{"formula": "BaAlTe2F", "sg": "P4/mmm", "xc": "GGA-PBEsol", "density of states N(E) averaged over approximately E_F ± 0.2 eV [states/eV per atom]": 0.223, "VRH shear modulus G [GPa]": 32.94, "isotropic Young's modulus in the Voigt–Reuss–Hill (VRH) scheme [GPa]": 81.85, "stiffness matrix element C11 [GPa]": 98.19, "stiffness matrix element C12 [GPa]": 25.00, "stiffness matrix element C13 [GPa]": 33.53}
{"formula": "hexagonal Pd2Ge", "sg": "P-62m", "xc": "r2SCAN-L", "density of states N(E) averaged over approximately E_F ± 0.2 eV [states/eV per atom]": 0.259}